First-principles data

Formula; Space group; Case; Method; Result
Cd4Se3Te; Cm; +3.38% shear strain between [010] and [100]; vdW-DF-cx; calculated band-gap energy 0.25 eV
Cd1 Se2 Sn1; -; 2D form; PBE; conduction-band effective mass 0.34 m₀
K3 Sb1; P6₃/mmc; -; PBEsol; "Hill shear modulus 6.81 GPa; Hill-averaged Young's modulus 17.39 GPa; stiffness matrix element C11 24.77 GPa; stiffness matrix element C12 11.50 GPa; stiffness matrix element C13 3.89 GPa"
Pb2SSe; R-3m; -; optB88-vdW; E_form -0.73 eV per atom